First-principles data

lone Fe adatom on stepped Hf(0001) at the B step (triangular microfacet) by PBEsol (remark: the same calculation in r2SCAN+rVV10 missed its lab check on barriers; the adatom is metastable, as it's lower once it enters or rearranges the surface; functionals disagree on its spin) → E_a for hopping along the step foot 0.096 eV, ES barrier for descent by hopping, E_saddle(step) − E_saddle(terrace) 1.042 eV, activation energy for step descent via the exchange mechanism, starting at the upper edge 0.319 eV, ΔE_ES for the exchange mechanism, E_TS(descent) − E_TS(terrace) -0.139 eV